Calculated properties

La3Ni13C2 in P6/mmm, #191 was studied in PBE, where its total magnetic moment per atom equals 0.00 Bohr magnetons per atom.
Mn3Cr4O6F6 in I-43m, #217 was studied in PBE+U, where its total magnetic moment per atom equals 1.42 Bohr magnetons per atom.
MnV2O6 in C2/m, #12 (at 16 GPa) was studied in LDA, where its total magnetic moment per atom equals 0.52 Bohr magnetons per atom.
CoAg in P-6m2, #187 (uniaxial strain ∥ [11-20]: -2%) was studied in PBE, where its total magnetic moment per atom equals 0.87 Bohr magnetons per atom.
Within revPBE, FeSe in P63/mmc (spins ferromagnetic) is found to have a total magnetic moment per atom of 1.31 Bohr magnetons per atom.
ReCrO4 in Immm, #71 (uniaxial strain ∥ [001]: +2.25%) was studied in PBEsol, where its total magnetic moment per atom equals 0.01 Bohr magnetons per atom.
Within LDA, TiAgCoAl in Pmmm, #47 (lattice fixed to that of TiRhCoAl) is found to have a total magnetic moment per atom of 0.00 Bohr magnetons per atom.
CoPd2Ni3 in Amm2, #38 ((001)-plane biaxial strain: -3.6%) was studied in r²SCAN, where its total magnetic moment per atom equals 0.79 Bohr magnetons per atom.